{"compound": "NdAlO3", "space_group": "Imma", "system": "(130) facet", "method": "DFT-r2SCAN", "surface energy γ [J/m²]": 1.71}
{"compound": "Nb2PtTe6", "space_group": "C2/m", "system": "(40-3) facet", "method": "r2SCAN+D4", "surface energy γ [J/m²]": 0.25}
{"compound": "TaMo4Si", "space_group": "P42/mmc", "system": "(213) facet", "method": "DFT-r2SCAN", "surface energy γ [J/m²]": 2.73}
{"compound": "MgHf(BO3)2", "space_group": "R-3", "system": "(10-14) facet", "method": "r2SCAN+rVV10", "surface energy γ [J/m²]": 1.23}
{"compound": "Ac3Se4", "space_group": "I-43d", "system": "(100) facet", "method": "DFT-r2SCAN", "surface energy γ [J/m²]": 0.62}
{"compound": "Ag3TaTe4", "space_group": "P-43m", "system": "(111) facet", "method": "r2SCAN+rVV10", "remark": "may be polar", "surface energy γ [J/m²]": 0.60}
{"compound": "MnGa6", "space_group": "P21/m", "system": "(010) surface", "method": "DFT-r2SCAN", "remark": "perhaps lowered by a distortion", "surface energy γ [J/m²]": 0.78}
{"compound": "MnAs2", "space_group": "Pa-3", "system": "(302) facet", "method": "DFT-r2SCAN", "remark": "perhaps lowered by a distortion", "surface energy γ [J/m²]": 0.90}
{"compound": "Na3Ti8N12", "space_group": "P-3m1", "system": "(01-12) facet", "method": "DFT-r2SCAN", "surface energy γ [J/m²]": 1.14}
{"compound": "Ru2AlSi2", "space_group": "P4/mmm", "system": "(102) facet", "method": "DFT-r2SCAN", "surface energy γ [J/m²]": 2.07}
{"compound": "Heusler Co2TiGa", "system": "(111) facet", "method": "DFT-r2SCAN", "surface energy γ [J/m²]": 2.67}
{"compound": "(SF6)(F2)", "space_group": "R-3", "system": "(10-11) facet", "method": "r2SCAN+rVV10", "surface energy γ [J/m²]": 0.09}
{"compound": "TaOI3", "space_group": "P21/m", "system": "(102) facet", "method": "r2SCAN+rVV10", "surface energy γ [J/m²]": 0.12}
{"compound": "Pd3AgAu5", "space_group": "P31m", "system": "(11-21) facet", "method": "DFT-r2SCAN", "surface energy γ [J/m²]": 1.09}
{"compound": "TaMo2O8", "space_group": "Cm", "system": "(010) surface", "method": "r2SCAN+U+rVV10", "surface energy γ [J/m²]": 0.98}
{"compound": "Mo6ZnP", "space_group": "Pm-3", "system": "(312) facet", "method": "DFT-r2SCAN", "surface energy γ [J/m²]": 2.74}
{"compound": "K4Sc14Se21", "space_group": "C2/m", "system": "(001) surface", "method": "DFT-r2SCAN", "surface energy γ [J/m²]": 0.26}
{"compound": "Heusler Ru2TaAl", "system": "(110) facet", "method": "DFT-r2SCAN", "surface energy γ [J/m²]": 2.97}
{"compound": "MoCd8As15", "space_group": "P1", "system": "(01-1) facet", "method": "r2SCAN+rVV10", "remark": "perhaps lowered by a distortion", "surface energy γ [J/m²]": 0.65}
{"compound": "4H-AlN", "space_group": "P63mc", "system": "(21-30) facet", "method": "DFT-r2SCAN", "surface energy γ [J/m²]": 2.63}
{"compound": "BeGa2O4", "space_group": "R-3", "system": "(11-20) facet", "method": "DFT-r2SCAN", "surface energy γ [J/m²]": 1.39}
{"compound": "Co3NiPd2", "space_group": "Pm", "system": "(20-1) facet", "method": "DFT-r2SCAN", "surface energy γ [J/m²]": 1.91}
{"compound": "Ca2Pb2YInTe6", "space_group": "C2/m", "system": "(131) facet", "method": "DFT-r2SCAN", "surface energy γ [J/m²]": 0.26}
{"compound": "Nb2Fe2CoSi", "space_group": "Cmcm", "system": "(112) facet", "method": "DFT-r2SCAN", "surface energy γ [J/m²]": 2.75}